Calculations on Pb4MgS2Se3 (space group R-3m) with PET-OMat-S (machine-learned potential) yield a volume of 27.0 Å³ per atom. With OFR2, we obtain for ZrNbRu2Co2 (space group Imm2) (remark: doubtful: it includes the strain energy of another functional's geometry) a formation energy of -0.21 eV per atom.